Q: What does HSE06 ΔSCF on r2SCAN geometries give for an In atom (neighbours O at 2.08, 2.22, 2.29, 2.38 and 2.39 Å; H at 1.79 Å; nearest metal Ga at 3.02 Å; 1.79 Å from the defect) at interstitial H (charge -1; as H on metal; nearest metals In at 1.8 Å, Ga at 2.1 Å, Ga at 2.6 Å, Ga at 2.8 Å and Ga at 2.8 Å) in melt-quenched amorphous InGaZnO$_4$ (quench rate 3 K/ps) (remark: not checked against measurements; a learned potential made the glass; usually not the lowest form at this charge; includes a lasting rearrangement of the glass; without the cell's charged background, about 0.2 eV higher per unit of positive charge)?
A: The core-level In 3d binding-energy shift (relative to its element's mean in the defect-free film) is 0.04 eV.